DFT results

PET-OMat-S (machine-learned potential) predicts that CoAuZn2 in P4/mmm, No. 123 has an E_f of -0.10 eV per atom.

PBE+D3(BJ) gives PbHgO2 in Pmma, No. 51 (remark: doubtful) a c lattice constant of 5.324 angstrom and an average distance from the Hg site to its 5 nearest neighbors of 2.507 angstrom.

PBEsol gives AlGaB2N4 in Amm2, No. 38 (uniaxial ε_[001] = +2%, ε⊥ = 0) (remark: without LO-TO splitting) a highest-frequency Γ mode without LO–TO splitting of 924 cm^-1.

HSE06@PBE gives a 2D slab of WS2 (tungsten(IV) sulfide) (+0.5% in-plane uniaxial strain perpendicular to the shortest lattice vector) an ionization potential of 5.89 eV.

PBEsol gives Cd2Mn2SeTe3 in Cm, No. 8 ((001) biaxial strain, ε = +1.5%) a largest local magnetic moment (spin contribution) of 4.167 μB, an E(ε) − E(0) of 1.915 meV atom⁻¹ and an average in-plane stress (tensile positive) of 0.707 GPa.

PBE gives GdN (gadolinium(III) nitride) in Fm-3m, No. 225 ((001) biaxial strain, ε = -4.5%) a magnetic moment of 3.49 μB per atom. Measurements on unstrained GdN (Fm-3m) find a saturation moment per atom of 3.3 μB (0 K).

HSE06@PBE predicts that a sheet of W2Se3Te (+3% uniaxial strain in its plane, at right angles to a shortest lattice vector) has a calculated minimum direct energy gap of 1.921 eV.

PBE+U predicts that Mn2CrGaO5 in P63/mmc has an E_f of -1.98 eV per atom.

PBE gives ZnSn2GeO4 in Cm, No. 8 (remark: doubtful) a directionally averaged hole effective mass (harmonic mean) of 1.433 mₑ.

GFN1-xTB (tight binding) predicts that face-centered cubic columbium has an energy relative to the body-centred cubic (bcc) structure of 158.3 meV atom⁻¹.

PBE gives IrCo3Si4 in R3, No. 146 ((0001) biaxial strain, ε = -2%) (remark: without LO-TO splitting) a highest-frequency Γ mode without LO–TO splitting of 429 cm^-1.

vdW-DF-C09 gives PbAg4Sb2 in R-3m (remark: doubtful: it includes the strain energy of another functional's geometry) an E_f of 0.07 eV per atom.

MACE-MPA-0 (machine-learned potential) gives Sr2TiNbO6 in P4/mmm, No. 123 (under uniaxial strain of +0.8% in the [001] direction) a mean atomic volume of 13.0 Å^3/atom.

PBE gives W2N (ditungsten nitride) in I41/amd, No. 141 (with the lattice vectors of Ti2N) a density of electronic states g(E) within roughly 0.2 eV on either side of the Fermi level of 0.677 states/eV per atom.

PBE predicts that LaPd2Sb2 in P4/nmm, No. 129 (applied [110]–[001] shear of +1.12%) (remark: doubtful: the cells may differ in a second way, such as a distortion that only some of them made, so their differences needn't come from the stated change) has a density of electronic states g(E) within roughly 0.2 eV on either side of the Fermi level of 0.407 states/eV per atom, an E(ε) − E(0) of -0.200 meV atom⁻¹ and a shear component of the stress tensor of 0.132 GPa.

PBE gives ScBi2AlO6 in R3, No. 146 ((0001) biaxial strain, ε = +2%) an E(ε) − E(0) of 8.533 meV atom⁻¹ and an average in-plane stress (tensile positive) of 5.433 GPa.

PBE+D3(BJ) gives TaReS4 in P-6m2 a mean atomic volume of 17.9 Å^3/atom.

PBE gives PdSi2 in P63/mmc, No. 194 a mean atomic volume of 15.3 Å^3/atom.

PBEsol predicts that Sc2PbS4 in Pnma, No. 62 (remark: doubtful: it includes the strain energy of another functional's geometry) has an E_f of -1.58 eV per atom.

SevenNet-0 (machine-learned potential) gives RuCo2NiSi8 in C2/m, No. 12 (remark: without LO-TO splitting) a highest-frequency Γ mode without LO–TO splitting of 350 cm^-1.

r²SCAN gives Hf2Zr3Ti3Si8 in Pmm2, No. 25 (at 3 GPa) a density of electronic states g(E) within roughly 0.4 eV on either side of the Fermi level of 0.455 states/eV per atom.

PBE gives Nb2Mn4FeCo in P1, No. 1 a mean atomic volume of 13.1 Å^3/atom.

HSE06@PBE predicts that GaB3N3P in Pmm2, No. 25 (at 2 GPa) has a calculated band gap of 2.50 eV.

r²SCAN predicts that K2TaVO6 in P4/mmm, No. 123 has a mean atomic volume of 11.9 Å^3/atom.